Simulation summary

AlB2P2As (P3m1), (11-20) surface, 8.7 Å film
functional: PBE+D3(BJ)
remark: doubtful: it includes the strain energy of another functional's geometry
surface energy: 1.18 J/m²